Calculated properties

interfacial Ir in the Cu(111)/Si3N4(0001) coincidence interface (beta polymorph of Si3N4) (areal solute density 1/0.50 nm⁻², commensurate 9:1 surface cells, θ = 0°, ε(Si3N4) = -0.3%, -0.3%) was studied in RPBE (remark: not checked against measurements; an idealized interface, with no sites tried inside the Si3N4), where its segregation energy at the most stable site, relative to a substitutional site in bulk Cu (negative = favorable segregation) equals -0.32 eV. titanium at the coincidence-lattice interface between Cu(111) and the Al-terminated (0001) face of wurtzite-structure AlN (areal solute density 1/0.72 nm⁻², commensurate 13:9 surface cells, θ = 13.9°, ε(AlN) = -2.2%, -2.2%) was studied in PBEsol (remark: not checked against measurements; an idealized interface, with no sites tried inside the AlN), where its segregation energy at the most stable site, relative to a substitutional site in bulk Cu (negative = favorable segregation) equals -0.26 eV. P at the Cu(001)/TiN(001) coincidence interface (solute replacing Cu, d = 1.3 Å from the interface plane, solute density 1/0.83 nm⁻², coincidence cell 13:9, twist 33.7°, ε(TiN) = 1.5%, 1.5%) was studied in r2SCAN (remark: not checked against measurements; an idealized interface, with no sites tried inside the TiN), where its solute binding energy relative to a substitutional site in bulk Cu, negative if bound equals -0.83 eV. Cu (fcc) sigma-9 (114)[1-10] symmetric tilt boundary containing Bi (substitutional at the most compressed Cu site, one solute per 1.08 nm²) was studied in r2SCAN (remark: this method missed its lab check), where its solute binding energy relative to a substitutional site in bulk Cu, negative if bound equals -0.05 eV.